Q: What does DFT-r2SCAN give for SnGaPt4Sc2 [Amm2, #38]?
A: The plasma frequency ωp is 3.32 eV, the r.m.s. Fermi speed is 4.70 ×10⁵ m/s, the ρ·λ is 23.3 ×10⁻¹⁶ Ω m², the smallest intraband plasma frequency is 2.53 eV, the maximum Drude plasma frequency is 4.43 eV and the ρ × λ (best axis) is 14.0 ×10⁻¹⁶ Ω m².

Q: What does r2SCAN+rVV10 give for AuPS2 [Cm, #8]?
A: The elastic constant C46 is -13.7 GPa.

Task: estimate the r2SCAN+U result for CsLi2UBr6 [C2/c].
Answer: shortest Li–Br distance 2.46 Å, shortest U–Br distance 2.88 Å and shortest Cs–Br distance 3.50 Å

Task: estimate the r2SCAN+rVV10 result for Tl2CeScTe4 [P2/m].
Answer: hole mass 2° off the ab-plane normal 1.3 m0, hole band mass in a direction inclined at 2° to [100] 2.2 m0 and mh* along b 2.3 m0

Q: What does DFT-r2SCAN give for AgFeLa2N [P4/mmm, #123]?
A: The imaginary part of the interband dielectric function at 3 eV is 8.8 and the imaginary part of the interband dielectric function at 5 eV is 5.9.

Task: estimate the r2SCAN+rVV10 result for Ag2SiTe3 [Imm2, #44].
Answer: mean Bader atomic volume of silver 24.8 Å³, mean Bader atomic volume of silicon 18.0 Å³ and mean Bader atomic volume of tellurium 37.4 Å³

Q: What does DFT-HSE06 give for HfPm2Rb2Se6 [C2/m, #12] (remark: 4f levels left out)?
A: The theoretical minimum direct energy gap is 2.75 eV, the theoretical Eg (with SOC) is 2.23 eV and the theoretical min. direct gap (incl. SOC) is 2.73 eV.

Q: What does r2SCAN shifted to the HSE06 gap give for Ga2Y4O9 [Pbcn, #60]?
A: The photon energy at which the direct absorption coefficient reaches 1 μm⁻¹ is 5.27 eV, the theoretical energy difference ΔE (absorption onset minus band gap) is 0.06 eV, the photon energy at which the direct absorption coefficient reaches 10 μm⁻¹ is 6.38 eV, the direct absorption coefficient at 589 nm is 0.00 per μm and the photovoltaic efficiency limit of a 0.5 μm film from direct optical transitions is 0.0 %.

Task: estimate the r2SCAN+rVV10 result for In2AlCrTe6 [C2/c].
Answer: EFG Vzz (In) 8.38 ×10²¹ V/m², EFG asymmetry (In) 0.67, In quadrupolar coupling magnitude 156 MHz, highest ν_NQR(In) 25.1 MHz, EFG Vzz (Al) -1.29 ×10²¹ V/m² and EFG asymmetry (Al) 0.02

Q: What does DFT-r2SCAN give for post-perovskite RuCaO3?
A: The energy separation to the next valence band of the same spin is 0.00 eV.

Task: estimate the r2SCAN+U result for CrFeCoO4 [P41, #76].
Answer: n(O 2p) per atom summed over filled states 5.1 and band center ε_2p − E_VBM of occupied O states -3.67 eV

Task: estimate the r2SCAN+rVV10 result for Ag3TeS4 [Pmn21, #31].
Answer: mean Bader effective charge QB of Ag 0.46 e, mean Bader effective charge QB of Te 1.20 e and mean Bader effective charge QB of S -0.64 e

Q: What does DFT-r2SCAN give for RuW4Ta5 [P4/mmm, #123]?
A: The mean atomic volume is 16.6 Å^3/atom.

Task: estimate the DFT-r2SCAN result for PtW [Amm2, #38].
Answer: n(W 5d) per atom summed over filled states 4.9, W 5d-band center vs. EF (occupied states) -2.92 eV, n(Pt 5d) per atom summed over filled states 8.8 and Pt 5d-band center vs. EF (occupied states) -4.46 eV

Q: What does DFT-r2SCAN give for Zn4Mg3Y [P4/mmm, #123]?
A: The Y 4d PDOS at EF (states/eV/Y atom) is 1.28 and the Zn 3d PDOS at EF (states/eV/Zn atom) is 0.007.

Q: What does r2SCAN+rVV10 give for Cs3BP2 [C2/c, #15]?
A: The mean Bader atomic volume of cesium is 39.5 Å³, the mean Bader atomic volume of boron is 17.9 Å³ and the mean Bader atomic volume of phosphorus is 39.0 Å³.